Simulation summary

At the DFT-r2SCAN level, CaZnGe2O6 (R-3) shows an E$_{f}$ of -2.09 eV atom⁻¹. At the DFT-PBEsol level, Mg2PbSnSe4 (Pmm2) (remark: without LO-TO splitting) shows an ω$_{max}$(Γ) of 228 cm-1. At the PET-OMat-S+D3(BJ) (machine-learned potential) level, HSbSe2 (C2/m) shows a volume per atom of 22.6 Å³ per atom. According to DFT-r2SCAN, Ti$_{3}$Nb$_{4}$N$_{7}$ (R-3m, No. 166) (under 6 GPa pressure) has a unit-cell edge length a of 3.027 Å, a length of lattice vector c of 53.10 Å, a crystallographic density D$_{x}$ of 7.249 g cm⁻³, a mean distance to the closest neighbouring atom of 2.148 Å, a minimum distance from Ti to its nearest neighbors of 2.106 Å and a d$_{max}$ from Ti to its first coordination shell of 2.124 Å. At the DFT-PBEsol level, CsRbZn$_{2}$SbP (P-3m1, No. 164) shows an E$_{f}$ of -0.33 eV atom⁻¹. At the rev-vdW-DF2 level, NbW$_{3}$S$_{3}$Se$_{5}$ (P3m1, No. 156) ((0001) plane strained biaxially by -2%) shows a volume per atom of 19.2 Å³ per atom. At the DFT-r2SCAN level, NaBa2PtO6 (P4/mmm) shows a crystallographic density D$_{x}$ of 6.861 g cm⁻³, a mean distance to the closest neighbouring atom of 2.169 Å, a unit-cell edge length a of 4.152 Å, a length of lattice vector c of 8.266 Å and an average distance from the Na site to its 4 nearest neighbors of 2.076 Å. According to DFT-HSE06, UAsSb (P4/nmm, No. 129) has an average DOS within approximately ±0.4 eV of the Fermi level of 0.281 states/eV per atom and a maximum site-projected spin moment of 1.931 μB.